First-principles data

We ran AM05 on A15 Cr3Rh and found that its calculated bandgap energy is 0.00 eV. In the lab, it shows a band gap of 0 eV (A15, a metal, no gap). When a nanosheet of monoclinic VSnSSe3 (#6) (1 layer) is calculated with HSE06+D3(BJ) (remark: doubtful), the calculated bandgap energy is 0.32 eV. When the (11-20) surface of CaZn (R-3m) (4.3 Å film) is calculated with HSEsol, the calculated bandgap energy is 0.00 eV. When tetragonal RbLiCl2 (#129) is calculated with HSE12s, the calculated bandgap energy is 6.21 eV. When a (100)-oriented tetragonal CaAg2Zn2 surface (#139) (6.2 Å film) is calculated with DFT-HSE06, the calculated bandgap energy is 0.00 eV. When a (10-10)-oriented hexagonal NbIrIn surface (#189) (6.7 Å film) is calculated with DFT-PBEsol, the calculated bandgap energy is 0.00 eV. We ran DFT (LDA) on a (100)-oriented tetragonal SrCa2Zn2 surface (#139) (9.8 Å film) and found that its calculated bandgap energy is 0.00 eV. When monoclinic Ir2I5Br (#8) is calculated with DFT-HSE06, the calculated bandgap energy is 2.26 eV. When a (010)-oriented monoclinic AlCu surface (#11) (11.9 Å film) is calculated with DFT-HSE06, the calculated bandgap energy is 0.00 eV. As measured, bulk AlCu (body-centered orthorhombic) has a band gap of 0 eV (metallic, no gap). When a (11-20)-oriented hexagonal TiNb2N3 surface (#187) (4.4 Å film) is calculated with DFT-HSE06, the calculated bandgap energy is 0.00 eV. When a (100)-oriented orthorhombic Pb2CdS3 surface (#44) (4.2 Å film) is calculated with SCAN+rVV10, the calculated bandgap energy is 1.99 eV. When a (010)-oriented monoclinic PbSnSTe surface (#11) (4.3 Å film) is calculated with DFT-PBEsol, the calculated bandgap energy is 1.19 eV. We ran DFT-PBEsol on monoclinic Co4Ag4Cu3Ru (#8) and found that its calculated bandgap energy is 0.00 eV. When cubic Co2AlSi (#225) is calculated with PBEsol+DMFT, the calculated bandgap energy is 0.00 eV. We ran DFT (LDA) on orthorhombic LiZrCu2Au2 (#44) and found that its calculated bandgap energy is 0.00 eV. We ran DFT-HSE06 on a (110)-oriented monoclinic Pt2Ni5Ga2 surface (#12) (13.5 Å film) and found that its calculated bandgap energy is 0.00 eV.